Computed values

| Crystal | Symmetry | Case | Method | Remark | Surface formation energy [J/m²] |
|---|---|---|---|---|---|
| (010) Nb₂Co₃Ag surface | Ama2, no. 40 | 8.3 Å slab | r2SCAN meta-GGA | - | 2.14 |
| (101̄0) Sc₂Ni₃Si surface | P6₃/mmc, no. 194 | 4.3 Å slab | HSE12 | doubtful: it includes the strain energy of another functional's geometry | 1.80 |
| (100) In₄GaAs₅ surface | I4̄, no. 82 | 4.7 Å slab | DFT-LDA | doubtful: it includes the strain energy of another functional's geometry | 0.95 |
| Hf2ZnSi | P21/m | (100) surface, 9.9 Å film | PET-MAD-S 1.6 (machine-learned potential) | - | 2.11 |
| (010) RbO₂F₂ surface | C2/m, no. 12 | 8.8 Å slab | DFT (PBEsol) | - | -0.02 |
| Hf2Co3Ge | P63/mmc | (10-10) surface, 4.3 Å film | optPBE-vdW | doubtful: it includes the strain energy of another functional's geometry | 2.41 |
| (110) CaYPt₂ surface | Fm3̄m, no. 225 | 12.1 Å slab | PET-OMAD-S (machine-learned potential) | - | 0.94 |
| (010) Hf₅Ga surface | Cmmm, no. 65 | 19.6 Å slab | PET-MAD-S 1.6 (machine-learned potential) | - | 2.16 |
| (112̄0) Nb₂VWC₃ surface | R3m, no. 160 | 7.7 Å slab | BEEF-vdW | doubtful: it includes the strain energy of another functional's geometry | 2.94 |
| (100) Ag₃PTe₄ surface | Pmn2₁, no. 31 | 17.3 Å slab | DFT-LDA | doubtful: it includes the strain energy of another functional's geometry | 0.32 |
| Cu5In | P-62m | (10-10) surface, 15.9 Å film | r2SCAN+D3(BJ)-ATM | - | 1.88 |
| CaRh2GeP | I4mm | (100) surface, 10.1 Å film | MS0 | doubtful: it includes the strain energy of another functional's geometry | 1.43 |